At the HSE06 on r2SCAN geometries level, a Zn atom (bonded to 4 O; 2.90 Å from the defect) at interstitial H (charge +1; as a hydroxyl; nearest metals Zn at 2.3 Å, Zn at 2.4 Å, In at 2.5 Å, In at 2.7 Å and Zn at 2.9 Å) in amorphous InZnO_x (In/Zn = 1/5) (remark: such values missed their lab check; a learned potential made the glass) shows a quadrupole coupling C_Q of ⁶⁷Zn of -21.2 MHz. According to HISS, interstitial N in HfZrO4 [Pc] (net spin 0 μB at charge -1 and 1 μB at charge -2) (remark: one charge is never the lowest (negative U)) has a mass-weighted displacement ΔQ between the charge states (-1/-2) of 3.46 amu^½ Å and a largest displacement of an atom between the charge states (-1/-2) of 0.42 Å.